Relaxed structures from a DFT study of B on Ga's site next to O on N's site in GaN (P63mc)

They can include metastable forms, forms that only their symmetry keeps from distorting, and reference structures, such as a clean host or a free molecule. Many lattices were held, and may come from another functional. Learned potentials proposed many of the starting structures, and made any amorphous part.

A supercell with the defect (1 B, 35 Ga, 35 N and 1 O atoms, charge +1), relaxed in r2SCAN:
72
Lattice="-7.9599 2.7574 5.1846 7.9599 -2.7574 5.1846 4.7759 8.2721 5.1846" pbc="T T T"
N -0.007 1.849 1.933
Ga -1.597 0.955 2.548
Ga 1.58 0.914 2.577
N 6.35 -1.853 4.462
N 1.557 0.916 4.532
N 4.779 0.922 4.539
O -1.595 1.112 4.476
N -3.183 3.699 4.535
N 0.013 3.716 4.546
N 3.204 3.676 4.565
Ga 4.749 -0.924 5.153
Ga 3.176 1.827 5.18
Ga 6.375 1.846 5.189
Ga -3.216 1.882 5.175
Ga 0.024 1.889 5.174
Ga -1.593 4.619 5.184
Ga 1.615 4.623 5.194
Ga 4.808 4.601 5.195
Ga 3.19 7.363 5.176
N 4.768 -0.911 7.119
N -3.191 1.817 7.112
N -0.009 1.827 7.11
N 3.172 1.834 7.131
N 6.366 1.852 7.141
N -4.777 4.576 7.141
N -1.588 4.593 7.136
N 3.186 7.394 7.134
N 1.603 4.623 7.162
N 4.773 4.623 7.163
N 7.972 4.597 7.151
N 0.045 7.338 7.175
N 6.327 7.332 7.166
Ga -1.598 0.867 7.666
Ga 9.558 3.662 7.743
Ga 1.589 0.912 7.778
Ga 4.773 0.931 7.764
Ga 7.958 0.929 7.775
Ga -3.174 3.668 7.773
Ga 0.003 3.682 7.767
Ga 3.188 3.67 7.774
Ga 6.37 3.693 7.781
Ga -4.765 6.412 7.798
Ga -1.561 6.426 7.796
Ga 7.939 6.432 7.787
Ga 1.659 6.457 7.84
Ga 4.713 6.454 7.839
Ga 0.001 9.19 7.77
N 1.583 0.905 9.732
N 0.017 3.7 9.722
N 3.188 3.657 9.729
N 6.365 3.716 9.74
N 9.569 3.698 9.699
N 7.885 6.447 9.742
N -3.196 9.191 9.698
N 0.019 9.191 9.727
N -1.516 6.451 9.752
N 1.864 6.516 9.862
N 4.506 6.51 9.862
Ga -0.016 1.837 10.335
Ga 3.174 1.828 10.372
Ga 1.621 4.57 10.388
Ga 4.755 4.57 10.397
Ga 7.975 4.603 10.385
Ga 0.098 7.368 10.4
Ga 6.269 7.367 10.394
Ga -1.607 10.093 10.375
B 3.186 6.886 10.537
N 3.188 7.25 12.031
N 1.603 4.575 12.33
N 4.793 4.565 12.339
N 6.36 7.345 12.33
Ga 4.776 6.411 12.927

A supercell with the defect (1 B, 35 Ga, 35 N and 1 O atoms, charge +1), relaxed in HSE06:
72
Lattice="-7.9599 2.7574 5.1846 7.9599 -2.7574 5.1846 4.7759 8.2721 5.1846" pbc="T T T"
N -0.007 1.849 1.933
Ga -1.597 0.958 2.544
Ga 1.58 0.914 2.577
N 6.351 -1.853 4.464
N 1.557 0.916 4.534
N 4.779 0.922 4.539
O -1.594 1.131 4.468
N -3.184 3.701 4.537
N 0.014 3.717 4.547
N 3.204 3.676 4.566
Ga 4.75 -0.923 5.151
Ga 3.177 1.828 5.18
Ga 6.376 1.846 5.189
Ga -3.215 1.884 5.174
Ga 0.025 1.891 5.172
Ga -1.593 4.618 5.183
Ga 1.615 4.624 5.192
Ga 4.807 4.601 5.194
Ga 3.189 7.363 5.174
N 4.768 -0.91 7.118
N -3.191 1.818 7.111
N -0.009 1.827 7.109
N 3.172 1.835 7.132
N 6.366 1.852 7.142
N -4.778 4.576 7.142
N -1.588 4.593 7.137
N 3.186 7.395 7.134
N 1.604 4.623 7.163
N 4.773 4.623 7.164
N 7.972 4.597 7.153
N 0.045 7.338 7.176
N 6.327 7.332 7.167
Ga -1.598 0.871 7.667
Ga 9.556 3.66 7.741
Ga 1.589 0.912 7.777
Ga 4.773 0.931 7.764
Ga 7.958 0.929 7.775
Ga -3.174 3.669 7.772
Ga 0.004 3.683 7.767
Ga 3.187 3.67 7.774
Ga 6.369 3.692 7.781
Ga -4.766 6.411 7.798
Ga -1.56 6.425 7.796
Ga 7.938 6.432 7.786
Ga 1.659 6.457 7.837
Ga 4.712 6.454 7.835
Ga 0.003 9.19 7.769
N 1.584 0.905 9.731
N 0.018 3.699 9.723
N 3.188 3.656 9.731
N 6.363 3.715 9.741
N 9.569 3.698 9.699
N 7.886 6.447 9.742
N -3.195 9.191 9.698
N 0.021 9.191 9.729
N -1.517 6.45 9.753
N 1.864 6.512 9.864
N 4.506 6.507 9.865
Ga -0.014 1.837 10.334
Ga 3.174 1.827 10.372
Ga 1.622 4.566 10.39
Ga 4.754 4.565 10.399
Ga 7.973 4.603 10.383
Ga 0.096 7.37 10.403
Ga 6.271 7.369 10.396
Ga -1.607 10.093 10.373
B 3.186 6.877 10.54
N 3.188 7.245 12.032
N 1.602 4.574 12.331
N 4.793 4.562 12.341
N 6.36 7.344 12.331
Ga 4.778 6.408 12.926

A supercell with the defect (1 B, 35 Ga, 35 N and 1 O atoms, charge +1), relaxed in PBEsol:
72
Lattice="-7.9599 2.7574 5.1846 7.9599 -2.7574 5.1846 4.7759 8.2721 5.1846" pbc="T T T"
N -0.007 1.849 1.934
Ga -1.597 0.955 2.547
Ga 1.581 0.914 2.577
N 6.351 -1.852 4.464
N 1.558 0.916 4.532
N 4.779 0.922 4.539
O -1.595 1.095 4.481
N -3.182 3.698 4.535
N 0.012 3.715 4.546
N 3.204 3.677 4.565
Ga 4.749 -0.924 5.153
Ga 3.176 1.828 5.18
Ga 6.374 1.846 5.189
Ga -3.216 1.881 5.176
Ga 0.025 1.888 5.174
Ga -1.594 4.618 5.184
Ga 1.615 4.623 5.193
Ga 4.807 4.601 5.195
Ga 3.189 7.363 5.176
N 4.768 -0.911 7.119
N -3.191 1.818 7.113
N -0.008 1.827 7.111
N 3.172 1.835 7.131
N 6.366 1.852 7.141
N -4.777 4.577 7.141
N -1.588 4.593 7.136
N 3.186 7.393 7.134
N 1.603 4.622 7.161
N 4.773 4.623 7.163
N 7.972 4.596 7.151
N 0.044 7.337 7.174
N 6.328 7.332 7.166
Ga -1.598 0.869 7.669
Ga 9.559 3.663 7.743
Ga 1.589 0.912 7.778
Ga 4.773 0.931 7.765
Ga 7.958 0.93 7.775
Ga -3.174 3.669 7.773
Ga 0.004 3.682 7.767
Ga 3.188 3.671 7.773
Ga 6.37 3.692 7.781
Ga -4.765 6.413 7.798
Ga -1.561 6.427 7.796
Ga 7.939 6.432 7.787
Ga 1.658 6.456 7.84
Ga 4.714 6.454 7.839
Ga 0.001 9.19 7.77
N 1.584 0.906 9.732
N 0.018 3.701 9.722
N 3.189 3.657 9.728
N 6.364 3.716 9.74
N 9.569 3.698 9.699
N 7.886 6.446 9.742
N -3.196 9.191 9.698
N 0.018 9.19 9.727
N -1.518 6.451 9.751
N 1.863 6.517 9.86
N 4.507 6.512 9.861
Ga -0.015 1.838 10.336
Ga 3.174 1.828 10.372
Ga 1.622 4.57 10.389
Ga 4.755 4.57 10.398
Ga 7.974 4.602 10.384
Ga 0.096 7.367 10.401
Ga 6.271 7.366 10.394
Ga -1.608 10.093 10.375
B 3.185 6.895 10.533
N 3.189 7.251 12.032
N 1.603 4.575 12.33
N 4.793 4.565 12.339
N 6.36 7.345 12.33
Ga 4.776 6.412 12.927

A supercell with the defect (1 B, 35 Ga, 35 N and 1 O atoms, charge +1), relaxed in RPBE:
72
Lattice="-7.9599 2.7574 5.1846 7.9599 -2.7574 5.1846 4.7759 8.2721 5.1846" pbc="T T T"
N -0.009 1.849 1.935
Ga -1.597 0.949 2.551
Ga 1.581 0.915 2.575
N 6.35 -1.852 4.461
N 1.559 0.915 4.53
N 4.78 0.921 4.54
O -1.595 1.051 4.498
N -3.18 3.694 4.535
N 0.01 3.712 4.546
N 3.205 3.676 4.566
Ga 4.749 -0.926 5.153
Ga 3.176 1.826 5.179
Ga 6.374 1.847 5.189
Ga -3.216 1.875 5.177
Ga 0.025 1.883 5.176
Ga -1.594 4.62 5.184
Ga 1.615 4.623 5.193
Ga 4.809 4.602 5.194
Ga 3.19 7.363 5.176
N 4.769 -0.913 7.121
N -3.192 1.817 7.115
N -0.009 1.827 7.113
N 3.172 1.834 7.131
N 6.366 1.853 7.141
N -4.776 4.577 7.141
N -1.589 4.594 7.136
N 3.186 7.391 7.131
N 1.602 4.623 7.162
N 4.774 4.625 7.163
N 7.973 4.597 7.151
N 0.046 7.336 7.174
N 6.327 7.331 7.166
Ga -1.598 0.865 7.667
Ga 9.562 3.666 7.741
Ga 1.589 0.913 7.78
Ga 4.774 0.93 7.764
Ga 7.958 0.93 7.774
Ga -3.173 3.667 7.773
Ga 0.003 3.682 7.767
Ga 3.189 3.671 7.771
Ga 6.37 3.693 7.78
Ga -4.765 6.414 7.797
Ga -1.562 6.428 7.796
Ga 7.938 6.432 7.789
Ga 1.658 6.456 7.843
Ga 4.714 6.455 7.842
Ga 0 9.189 7.769
N 1.583 0.906 9.734
N 0.019 3.703 9.723
N 3.19 3.658 9.727
N 6.364 3.719 9.74
N 9.569 3.698 9.697
N 7.883 6.447 9.744
N -3.197 9.192 9.695
N 0.016 9.19 9.726
N -1.515 6.452 9.752
N 1.867 6.527 9.859
N 4.503 6.522 9.86
Ga -0.017 1.839 10.335
Ga 3.176 1.827 10.372
Ga 1.623 4.576 10.387
Ga 4.754 4.578 10.395
Ga 7.975 4.602 10.385
Ga 0.1 7.366 10.399
Ga 6.267 7.367 10.393
Ga -1.609 10.092 10.376
B 3.185 6.91 10.529
N 3.188 7.26 12.024
N 1.603 4.577 12.329
N 4.793 4.568 12.338
N 6.36 7.346 12.33
Ga 4.772 6.416 12.925
